GFN1-xTB (tight binding) gives a sheet of ZrTi2Se6 a theoretical energy gap between occupied and unoccupied states of 0.000 eV.

PBEsol gives a neutral Ga-on-In antisite in InGa3N4 in I-42m (32-atom cell, from the pure elements) an E_form of -1.15 eV.

MS-PBEl predicts that the P_O defect (site 1 of 2) in C4 O4 Ru1 in No. 72 (substitution level 1/16) (remark: doubtful: it includes the strain energy of another functional's geometry) has a ΔE_sub of 4.72 eV.

PBEsol+DMFT gives L12-ordered Fe₃Pt a max. long-lived d moment (PM state) of 1.926 Bohr magnetons and a largest instantaneous d-shell magnetic moment of 2.466 Bohr magnetons.